Computed values

Formula  Symmetry  Method  Result
CaRe3(OH)3S4·3H2O  P-3  r2SCAN+rVV10  mean phonon frequency (Ca) 213 cm-1; mean phonon frequency (Re) 211 cm-1; mean phonon frequency (O) 389 cm-1; mean phonon frequency (H) 1649 cm-1; mean phonon frequency (S) 297 cm-1
LaCuMnSe3  P21/m  r²SCAN  mean phonon frequency (La) 104 cm-1; mean phonon frequency (Cu) 119 cm-1; mean phonon frequency (Mn) 118 cm-1; mean phonon frequency (Se) 133 cm-1
TlIn3S5  C2/m  r²SCAN  mean phonon frequency (Tl) 35 cm-1; mean phonon frequency (In) 115 cm-1; mean phonon frequency (S) 226 cm-1
BaMoO3(SeO3)  P21/c  r²SCAN  mean phonon frequency (Ba) 83 cm-1; mean phonon frequency (Mo) 277 cm-1; mean phonon frequency (Se) 259 cm-1; mean phonon frequency (O) 432 cm-1
FeAuF6  R-3  r2SCAN+U  mean phonon frequency (Fe) 275 cm-1; mean phonon frequency (Au) 139 cm-1; mean phonon frequency (F) 284 cm-1
Bi2Sn2Te5  P-3m1  r2SCAN+rVV10  mean phonon frequency 85 cm-1; Debye temperature of the mean phonon frequency 163 K; widest phonon gap 0 cm-1; zero point energy 15.8 meV/atom; isochoric specific heat at 298 K 0.171 J/(g K)
Pb3Zn3WO6(PO4)2  P321  r²SCAN  mean phonon frequency (Pb) 71 cm-1; mean phonon frequency (Zn) 186 cm-1; mean phonon frequency (W) 178 cm-1; mean phonon frequency (P) 621 cm-1; mean phonon frequency (O) 457 cm-1
gadolinium oxybromide (GdOBr)  P4/nmm  r2SCAN+rVV10  mean phonon frequency (Gd) 135 cm-1; mean phonon frequency (O) 437 cm-1; mean phonon frequency (Br) 102 cm-1
Lu15ScO24  C2  r²SCAN  mean phonon frequency (Lu) 143 cm-1; mean phonon frequency (Sc) 279 cm-1; mean phonon frequency (O) 426 cm-1
B2 ScCd  -  r²SCAN  mean phonon frequency (Sc) 172 cm-1; mean phonon frequency (Cd) 88 cm-1
rutile rhodium dioxide  -  r²SCAN  mean phonon frequency 433 cm-1; Debye temperature of the mean phonon frequency 831 K; widest phonon gap 141 cm-1; zero point energy 80.6 meV/atom; isochoric specific heat at 298 K 0.384 J/(g K)
CuAs2O4  P42/mbc  r²SCAN  mean phonon frequency (Cu) 211 cm-1; mean phonon frequency (As) 223 cm-1; mean phonon frequency (O) 431 cm-1
Li2CeN2  P-3m1  r²SCAN  mean phonon frequency (Li) 392 cm-1; mean phonon frequency (Ce) 155 cm-1; mean phonon frequency (N) 370 cm-1
Sr2RhRuO6  R-3  r²SCAN  mean phonon frequency (Sr) 136 cm-1; mean phonon frequency (Rh) 232 cm-1; mean phonon frequency (Ru) 252 cm-1; mean phonon frequency (O) 390 cm-1
Ga4SnO8  C2/m  r²SCAN  mean phonon frequency (Ga) 243 cm-1; mean phonon frequency (Sn) 219 cm-1; mean phonon frequency (O) 485 cm-1
YAg3Ti4O12  Im-3  r²SCAN  mean phonon frequency 305 cm-1; Debye temperature of the mean phonon frequency 584 K; widest phonon gap 0 cm-1; zero point energy 56.6 meV/atom; isochoric specific heat at 298 K 0.511 J/(g K)
CeVO3  P21/c  r2SCAN+U  mean phonon frequency (Ce) 129 cm-1; mean phonon frequency (V) 307 cm-1; mean phonon frequency (O) 400 cm-1
Sr3GdRhO6  R-3c  r²SCAN  mean phonon frequency (Sr) 143 cm-1; mean phonon frequency (Gd) 152 cm-1; mean phonon frequency (Rh) 247 cm-1; mean phonon frequency (O) 380 cm-1
cadmium selenide (CdSe)  R3m  r2SCAN+rVV10  mean phonon frequency (Cd) 99 cm-1; mean phonon frequency (Se) 148 cm-1
PtTiO4  I41md  r²SCAN  mean phonon frequency (Pt) 198 cm-1; mean phonon frequency (Ti) 272 cm-1; mean phonon frequency (O) 481 cm-1
SrAlRuO6  P312  r²SCAN  mean phonon frequency (Sr) 113 cm-1; mean phonon frequency (Al) 392 cm-1; mean phonon frequency (Ru) 265 cm-1; mean phonon frequency (O) 440 cm-1
RbBe2F5  C2  r²SCAN  mean phonon frequency (Rb) 75 cm-1; mean phonon frequency (Be) 719 cm-1; mean phonon frequency (F) 313 cm-1
Cu2CdGeTeSe3  Cm  r2SCAN+rVV10  mean phonon frequency (Cu) 121 cm-1; mean phonon frequency (Cd) 96 cm-1; mean phonon frequency (Ge) 187 cm-1; mean phonon frequency (Te) 120 cm-1; mean phonon frequency (Se) 155 cm-1
MnIn2AlS6  C2/c  r²SCAN  mean phonon frequency (Mn) 183 cm-1; mean phonon frequency (In) 123 cm-1; mean phonon frequency (Al) 264 cm-1; mean phonon frequency (S) 242 cm-1